Simulation summary

Q: What does HSE06 give for the (110) surface of MnBiO4 in I41/amd (7.7 Å film)?
A: The highest spin magnetic moment among all atomic sites is 2.618 Bohr magnetons.

Task: estimate the r²SCAN+D3(BJ) result for Hf3SSe3Te2 in Cm, no. 8.
Answer: ΔH_f -1.42 eV/atom

Q: What does PBEsol give for CrPdAg2 in P4/mmm, no. 123?
A: The density of electronic states g(E) within roughly 0.4 eV on either side of the Fermi level is 0.648 states/eV per atom, the degree of spin polarisation around E_F is 75.77 %, the G_VRH is 52.41 GPa, the Hill-averaged Young's modulus is 139.5 GPa, the C11 is 176.8 GPa and the C12 is 123.8 GPa.

Q: What does r²SCAN+SOC give for a (11-20)-oriented surface of BaPd2Au in R-3m, no. 166 (6.9 Å thin film)?
A: The γ_surf is 0.97 J m⁻².